DFT results

According to HSE06 (partly with r²SCAN force constants) + T-matrix and Boltzmann transport, Rh incorporated on the Ga sublattice (Rh_Ga) in beta-gallia (space group C2/m, monoclinic) (1 × 10²⁰ charge-neutral defects per cm³ on octahedral gallium sites) (remark: the same calculation in r2SCAN missed its lab check; the longest shear waves are probably too slow) has a ⟨τph-def⁻¹⟩ at 1 THz (IFC perturbation only) of 0.095 ns⁻¹.